Crystal; Symmetry; System; Functional; Remark; Density of states within about 0.2 eV of the Fermi level [states/eV per atom]
In8Sn3; C2/m; (110) surface, 13.0 Å film; HISS; doubtful; 0.383